Ru (space group P6<sub>3</sub>/mmc), cleavage along a (0001) plane doped with In at Ru sites, Γ_In = 3.95 nm⁻² (1 per 4 primitive 2D cells), cell charge q = 0, cleaved between atomic planes spaced by 2.13 Å / r2SCAN (remark: r2SCAN probably overstates the clean faces' magnetism) / maximum atomic moment m<sub>max</sub> at a rigid cleavage opening of 0.45 Å: 0.43 Bohr magnetons / maximum atomic moment m<sub>max</sub> at a rigid cleavage opening of 0.54 Å: 0.47 Bohr magnetons / maximum atomic moment m<sub>max</sub> at a rigid cleavage opening of 0.65 Å: 0.50 Bohr magnetons / maximum atomic moment m<sub>max</sub> at a rigid cleavage opening of 0.9 Å: 0.54 Bohr magnetons / maximum atomic moment m<sub>max</sub> at a rigid cleavage opening of 1.4 Å: 0.62 Bohr magnetons / maximum atomic moment m<sub>max</sub> at a rigid cleavage opening of 2.2 Å: 0.68 Bohr magnetons